DFT results

An oxygen vacancy paired with a silicon-on-germanium substitution (V_O–Si_Ge) in rutile GeO₂ in #136 (charge +2, atom: O with 1 Si at 1.65 Å and 2 Ge at 1.89 Å, 1.7 Å from the defect) was studied in PBEsol ΔSCF on r2SCAN geometries (remark: such values missed their lab check), where its O 1s core-level binding energy shift from the defect-free crystal equals 1.35 eV.
An O atom (neighbours Ga at 1.90 Å (which has 4 O), Zn at 2.02 Å (5 O), Zn at 2.07 Å (4 O), Zn at 2.10 Å (5 O); 3.96 Å from the defect) at an O vacancy (charge 0; the missing O was bonded to 1 In, 1 Ga and 1 Zn; nearest metals Ga at 1.4 Å, Zn at 1.5 Å, In at 2.8 Å, Ga at 3.3 Å and Zn at 3.5 Å) in amorphous indium gallium zinc oxide with an atomic ratio of In:Ga:Zn = 1:1:4 was studied in r2SCAN ΔSCF (remark: not checked against measurements; a learned potential made the glass), where its O 1s binding energy relative to the average for oxygen in the defect-free film equals -0.22 eV.
Within LAK ΔSCF on r2SCAN geometries, an O atom (neighbours Zn at 1.89 Å (which has 4 O), Ga at 1.89 Å (5 O), In at 2.20 Å (6 O), In at 2.49 Å (5 O); 3.98 Å from the defect) at an O vacancy holding one H (charge +1; as H on metal; the missing O was bonded to 3 In and 1 Zn; nearest metals Zn at 2.1 Å, In at 2.1 Å, In at 2.6 Å, In at 2.8 Å and Ga at 3.0 Å) in amorphous InGaZnO₄ (a-InGaZnO₄) (remark: not checked against measurements; a learned potential made the glass; the structure isn't a minimum in HSE06; without the cell's charged background, about 0.2 eV higher per unit of positive charge) is found to have an O 1s binding energy relative to the average for oxygen in the defect-free film of -0.19 eV.
An O atom (neighbours In at 2.08 Å (which has 4 O), In at 2.09 Å (5 O), In at 2.63 Å (6 O); 3.28 Å from the defect) at an O vacancy (charge 0; the missing O was bonded to 3 In and 1 Ga; nearest metals In at 1.9 Å, In at 2.2 Å, In at 2.5 Å, Ga at 3.1 Å and Ga at 3.5 Å) in amorphous indium gallium oxide with an atomic In:Ga ratio of 3:1 was studied in LAK ΔSCF on r2SCAN geometries (remark: not checked against measurements; a learned potential made the glass; it may ionize in a larger cell; includes a lasting rearrangement of the glass), where its O 1s binding energy relative to the average for oxygen in the defect-free film equals -1.58 eV.
Within r2SCAN ΔSCF, an O atom (of a hydroxyl; neighbours Ga at 1.90 Å (which has 4 O), Zn at 2.14 Å (4 O), Zn at 2.33 Å (4 O); H at 0.989 Å; 0.99 Å from the defect) at interstitial H (charge +1; as a hydroxyl; nearest metals Ga at 2.4 Å, Ga at 2.6 Å, Zn at 2.6 Å, Zn at 2.6 Å and Zn at 2.6 Å) in amorphous gallium zinc oxide with an atomic Ga:Zn ratio of 1:1 (remark: a learned potential made the glass; includes a lasting rearrangement of the glass; without the cell's charged background, about 0.2 eV higher per unit of positive charge) is found to have an O 1s binding energy relative to the average for oxygen in the defect-free film of 1.15 eV.
Within LAK ΔSCF on r2SCAN geometries, an O atom (neighbours Ga at 1.87 Å (which has 5 O), In at 2.06 Å (5 O), In at 2.12 Å (5 O); 2.68 Å from the defect) at an O vacancy holding two H (charge 0; as two H on metals; the missing O was bonded to 3 In and 1 Zn; nearest metals In at 1.9 Å, In at 2.5 Å, In at 2.5 Å, Zn at 2.6 Å and In at 3.6 Å) in amorphous indium gallium zinc oxide with an atomic ratio of In:Ga:Zn = 5:1:3 (remark: not checked against measurements; a learned potential made the glass) is found to have an O 1s binding energy relative to the average for oxygen in the defect-free film of -0.96 eV.
An O atom (neighbours Ga at 1.88 Å (which has 4 O), Zn at 2.17 Å (4 O), In at 2.20 Å (6 O), In at 2.23 Å (5 O); 2.69 Å from the defect) at an O vacancy (charge +2; the missing O was bonded to 3 In and 1 Ga; nearest metals Ga at 2.1 Å, In at 2.5 Å, In at 2.5 Å, In at 2.7 Å and In at 3.3 Å) in amorphous In-Ga-Zn oxide (In:Ga:Zn = 3:1:1) was studied in HSE06 ΔSCF on r2SCAN geometries (remark: not checked against measurements; a learned potential made the glass; without the cell's charged background, about 0.2 eV higher per unit of positive charge), where its O 1s binding energy relative to the average for oxygen in the defect-free film equals 0.58 eV.
Within r2SCAN ΔSCF, an O atom (neighbours Zn at 1.90 Å (which has 4 O), Zn at 1.96 Å (4 O), In at 2.18 Å (5 O), In at 2.44 Å (6 O); 1.56 Å from the defect) at an O vacancy (charge +2; the missing O was bonded to 3 In and 2 Zn; nearest metals In at 2.0 Å, In at 2.4 Å, Zn at 2.5 Å, Zn at 2.7 Å and In at 2.7 Å) in amorphous indium zinc oxide with an atomic In:Zn ratio of 1:1 (remark: not checked against measurements; a learned potential made the glass; without the cell's charged background, about 0.2 eV higher per unit of positive charge) is found to have an O 1s binding energy relative to the average for oxygen in the defect-free film of 0.18 eV.
Within r2SCAN ΔSCF on r2SCAN+rVV10 geometries, an O atom (in C2H7HfO3; bonded to H and Hf) of the adsorbed product of the step O-Hf(OMe)3* + H2O → O-Hf(OH)(OMe)2* + MeOH (earlier: Hf(OMe)4 monomer binds at O-H and loses OMe as MeOH) on hydroxylated monoclinic HfO2(-111), with 2.3 terminal OH and 2.3 bridging OH per nm² (coverage 0.76 per nm²) (remark: not checked against measurements; the product may have lower forms) is found to have an O 1s core-level shift with respect to O bound to 2 H atoms in gaseous H₂O of -2.87 eV, an initial-state contribution to the O 1s core-level shift relative to O bonded to 2 H in gas-phase H₂O of -0.01 eV and a core-hole screening part of the O 1s CLS relative to O coordinated to 2 H in an isolated H₂O molecule of -2.86 eV.
Within r2SCAN ΔSCF, La on Al's site next to a vacancy of O in alpha-Al2O3 in R-3c (charge 0, atom: O with 3 Al at 1.83 to 1.92 Å and 1 La at 2.58 Å, 2.6 Å from the defect) (remark: such values missed their lab check) is found to have an O 1s core-level binding energy shift from the defect-free crystal of -0.68 eV, an O 1s BE shift due to initial-state effects, relative to the perfect lattice of -0.54 eV and a final-state contribution to the O 1s core-level shift relative to the perfect crystal of -0.14 eV.
Within r2SCAN ΔSCF, an O atom (neighbours Ga at 1.87 Å (which has 3 O), Zn at 2.02 Å (4 O), In at 2.22 Å (5 O), In at 2.31 Å (6 O); 2.91 Å from the defect) at interstitial H (charge -1; as H on metal; nearest metals Ga at 1.5 Å, In at 2.3 Å, In at 2.9 Å, In at 3.1 Å and In at 3.3 Å) in amorphous indium gallium zinc oxide with an atomic ratio of In:Ga:Zn = 2:1:1 (remark: not checked against measurements; a learned potential made the glass; usually not the lowest form at this charge; includes a lasting rearrangement of the glass; without the cell's charged background, about 0.2 eV higher per unit of positive charge) is found to have an O 1s binding energy relative to the average for oxygen in the defect-free film of 0.53 eV.
Within HSE06 ΔSCF on r2SCAN geometries, an O atom (neighbours Ga at 1.82 Å (which has 4 O), Zn at 1.87 Å (4 O), Ga at 1.88 Å (3 O); 3.06 Å from the defect) at an O vacancy (charge 0; the missing O was bonded to 3 Ga; nearest metals Ga at 1.4 Å, Ga at 1.7 Å, Ga at 1.9 Å, Zn at 3.5 Å and Zn at 3.5 Å) in amorphous indium gallium zinc oxide with an atomic ratio of In:Ga:Zn = 1:3:2 (remark: not checked against measurements; a learned potential made the glass) is found to have an O 1s binding energy relative to the average for oxygen in the defect-free film of -0.22 eV.
An O atom (bonded to C, and to Ru of the surface) of intact adsorbed COS on Ru(0001), with a quarter layer of O in hcp hollows (2×2) (coverage 0.99 per nm²) was studied in r2SCAN ΔSCF on r2SCAN+rVV10 geometries (remark: not checked against measurements; partly dissociated, with a bond stretched by over 18%; at best metastable, as a reacted form is lower), where its O 1s binding energy plus the adsorbate-free surface's work function minus the 1s binding energy of O bonded to C in gaseous COS equals -4.71 eV, its initial-state component of the O 1s binding energy shift with respect to O bound to C in gaseous COS, vacuum-referenced by adding the adsorbate-free surface's work function equals -0.83 eV and its O 1s final-state shift (screening part only) vs. C-bonded O in COS(g), after adding the adsorbate-free surface work function equals -3.88 eV.
An O atom (bonded to 2 Al at 1.69 to 1.72 Å with an angle of 122°; 3.7 Å into the amorphous Al2O3 from the interface) in a stack of overlayer of Al₂O₃ on (001)-oriented GaAs terminated by arsenic atoms was studied in r2SCAN ΔSCF on HSE06 geometries (remark: atoms' shifts narrowly missed their lab check; one small model of the interface), where its EB − ⟨EB⟩ for O 1s (average taken inside the amorphous Al₂O₃) equals -1.75 eV.
An O atom (neighbours Zn at 1.95 Å (which has 4 O), Ga at 1.99 Å (5 O), In at 2.10 Å (5 O)) in amorphous indium gallium zinc oxide with an atomic ratio of In:Ga:Zn = 4:2:3 (defect-free, melt-quenched sample 2) was studied in LAK ΔSCF on r2SCAN geometries (remark: not checked against measurements; a learned potential made the glass), where its O 1s binding energy relative to the average for oxygen in the defect-free film equals 0.12 eV.
Within LAK ΔSCF on r2SCAN geometries, an O atom (neighbours Zn at 1.90 Å (which has 4 O), Zn at 1.92 Å (4 O), Zn at 1.93 Å (4 O), In at 2.25 Å (5 O); 2.66 Å from the defect) at interstitial H (charge -1; as H on metal; nearest metals In at 1.8 Å, Ga at 2.2 Å, Zn at 2.3 Å, In at 3.1 Å and In at 3.3 Å) in amorphous In-Ga-Zn oxide (In:Ga:Zn = 3:1:2) (remark: not checked against measurements; a learned potential made the glass; usually not the lowest form at this charge; without the cell's charged background, about 0.2 eV higher per unit of positive charge) is found to have an O 1s binding energy relative to the average for oxygen in the defect-free film of -0.29 eV.